Computed values

rhombohedral Cs$_4$ZnAs$_2$ (R$\bar{3}$m) was studied in DFT-PBEsol, where its heat of formation equals -0.44 eV atom⁻¹.
monoclinic SrCuInS$_3$ (P2$_1$/m) was studied in DFT (r2SCAN), where its heat of formation equals -1.22 eV atom⁻¹.